First-principles data

Task: estimate the r2SCAN result for Sr3Ca2Pd2 (space group C2/m).
Answer: minimum Ca–Pd interatomic distance 2.90 Å and minimum Sr–Pd interatomic distance 3.20 Å